crystal, symmetry, system, measured, method, remark, surface formation energy [J/m2]
In2AlSb2As(010) surface, Imm2, 13.3-Å-thick slab, -, GGA-PBEsol, -, 0.45
antifluorite Na2Se, Fm-3m, "(110) surface, 19.4 Å film", -, GGA-PBEsol, -, 0.37
Li2FeNiO4(100) surface, I-4m2, 3.9-Å-thick slab, -, PET-OMat-S (machine-learned potential), -, 0.63
rutile tin(IV) oxide(100) surface, -, 4.8-Å-thick slab, -, DFT-LDA, doubtful: it includes the strain energy of another functional's geometry, 1.57
NiSi2, Fm-3m, "(111) surface, 15.6 Å film", -, GGA-PBE, doubtful: it includes the strain energy of another functional's geometry, 0.98
InGa2As3(010) surface, Imm2, 6.2-Å-thick slab, -, SevenNet-l3i5 (machine-learned potential), -, 0.54
body-centered cubic elemental tantalum(110) surface, -, 11.6-Å-thick slab, "Ta (Im-3m): mean surface energy 2.5 J/m² (solid-vapor, at the melting point)", DFT-LDA, doubtful: it includes the strain energy of another functional's geometry, 2.67
C54 titanium disilicide(100) surface, -, 6.0-Å-thick slab, -, DFT-LDA, -, 2.52
copper monoxide (CuO), P4_2/mmc, "(101) facet, 10.2-Å-thick slab", -, r2SCAN meta-GGA, -, 0.80
MgZn2S3(11-20) surface, R3m, 3.8-Å-thick slab, -, GGA-PBEsol, -, 0.44
ordered Nb0.5Ta0.5Mo(110) surface, Fm-3m, 4.5-Å-thick slab, -, DFT-LDA, doubtful: it includes the strain energy of another functional's geometry, 3.03
Na, Pm-3n, "(001) surface, 4.1 Å film", "Na (bcc, Im-3m): mean surface energy 0.273 J/m² (polycrystal, ultrasonic measurement)", PET-OMAD-S (machine-learned potential), -, 0.24
PtNiAl3(11-20) surface, P3m1, 4.1-Å-thick slab, -, SevenNet-l3i5 (machine-learned potential), -, 1.43
YPb2TaO6(010) surface, Amm2, 12.4-Å-thick slab, -, r2SCAN meta-GGA, doubtful: it includes the strain energy of another functional's geometry, 0.75
rutile vanadium(IV) oxide(001) surface, P4_2/mnm, 7.0-Å-thick slab, -, DFT-LDA, doubtful: it includes the strain energy of another functional's geometry, 1.79
MoRu(11-20) surface, P-6m2, 8.2-Å-thick slab, -, BLYP, doubtful: it includes the strain energy of another functional's geometry, 1.92
AuCuSn2, P-3m1, "(11-20) surface, 8.5 Å film", -, PET-MAD-S 1.6 (machine-learned potential), -, 0.85
RbBSe3, P21/c, "(010) surface, 12.3 Å film", -, MS2, doubtful: it includes the strain energy of another functional's geometry, 0.11
HfTiO4, I-4m2, "(100) surface, 7.8 Å film", -, rSCAN, doubtful: it includes the strain energy of another functional's geometry, 0.89
TaNbCN(010) surface, Pmm2, 11.0-Å-thick slab, -, PET-OMat-S (machine-learned potential), -, 1.09
hcp zinc metal(0001) surface, -, 16.2-Å-thick slab, "surface energy 0.575 J/m² (hcp, single crystal, (0001) face, cleavage)", GGA-PBEsol, -, 0.51
PtPdSi2, Pmc21, "(010) surface, 12.2 Å film", -, DFT-LDA, doubtful: it includes the strain energy of another functional's geometry, 2.49
trigonal Te, P3121, "(10-11) surface, 12.6 Å film", -, GGA-PBEsol, "doubtful: the cells may differ in a second way, such as a distortion that only some of them made, so their differences needn't come from the stated change", 0.32
AuGaSeTe(11-20) surface, R3m, 8.6-Å-thick slab, -, PET-OMAD-S (machine-learned potential), -, 0.09
Li3Ga2(0001) surface, R-3m, 4.6-Å-thick slab, -, r2SCAN meta-GGA, -, 0.72
RuCoAl2(110) surface, P4/mmm, 10.3-Å-thick slab, -, GGA-PBEsol, -, 2.47
ordered Sc0.5Al0.5N(11-20) surface, P3m1, 6.7-Å-thick slab, -, DFT-LDA, doubtful: it includes the strain energy of another functional's geometry, 1.79
NbP, I41md, "(110) surface, 10.6 Å film", -, GGA-PBEsol, -, 2.50
Cu2GaAl2(11-20) surface, P3m1, 8.2-Å-thick slab, -, rev-vdW-DF2, doubtful: it includes the strain energy of another functional's geometry, 0.92
ordered Mg0.5Zn0.5O(11-20) surface, P3m1, 9.8-Å-thick slab, -, DFT-LDA, doubtful: it includes the strain energy of another functional's geometry, 1.43
YScN2(110) surface, P4/mmm, 11.8-Å-thick slab, -, WC, doubtful: it includes the strain energy of another functional's geometry, 1.15
Ti3Nb2N5(001) surface, Immm, 7.6-Å-thick slab, -, PET-OMat-S (machine-learned potential), -, 2.17